Calculated properties

a MgAgAs-type TiPtGe(110) slab (film 8.4 angstroms in thickness) was studied in PBEsol, where its electron affinity equals 4.25 eV. Within r2SCAN, a Heusler LaCu<sub>2</sub>In(110) slab (film 7.2 angstroms in thickness) is found to have a density of states within about 0.2 eV of the Fermi level of 0.616 states/eV per atom. Within HSE06@PBE, the (111) surface of cubic SrF2 (Fm-3m) (16.9 Å film) is found to have an electron affinity of 1.12 eV. Within PBEsol, the (100) surface of BaMgSi (barium magnesium silicide) (P4/nmm, #129) (film 9.2 angstroms in thickness) is found to have a surface energy of 0.84 J/m². Within PBEsol, a neutral F interstitial in Cd3BeS2Se2 (Cmm2) (32-atom cell, from the pure elements) is found to have a formation energy of -1.84 eV. A two-dimensional structure of TiVTe<sub>4</sub> (titanium vanadium telluride) (P2/m, #10) (layer count 2) was studied in r²SCAN+D3(BJ), where its magnetic moment equals 0.26 μB per atom. A neutral Pb interstitial in KPb2 (Fd-3m) (24-atom cell, K-rich) was studied in PET-OMat-S (machine-learned potential), where its formation energy equals 1.21 eV. intermetallic Hf<sub>2</sub>ZrMoPb<sub>2</sub> (Immm, #71) was studied in AM05, where its density of states within about 0.2 eV of the Fermi level equals 0.516 states/eV per atom. The (010) surface of ZrTiN2O (Cc) (5.4 Å film) was studied in PBE, where its mean distance to the nearest neighbour equals 1.950 Å, its distance between the film's outermost nuclei equals 4.427 Å and its shortest distance between two atoms equals 1.845 Å. HfZr3Si4 (Pm) was studied in PBE, where its formation energy equals -0.92 eV per atom. Within PBE+D3(BJ), a neutral Se antisite on the W site (next to 6 Se) in WSeS (P-6m2, #187) (24-atom host supercell, chemical potentials taken from the elemental phases) is found to have a formation energy of 5.22 eV. a Ti<sub>2</sub>CSi(100) slab (P2<sub>1</sub>/m, #11) (film 9.3 angstroms in thickness) was studied in PET-OMAD-S (machine-learned potential), where its surface energy equals 1.46 J/m².